First-principles data

crystal	symmetry	theory	result
tetragonal Hf₉PdZn₃Pb	P4mm	r²SCAN+rVV10	shear modulus 46 GPa; Young's modulus 122 GPa
tetragonal Tl₂MoO₆	I4₁/acd	HSE06 hybrid DFT	calculated least direct gap 1.45 eV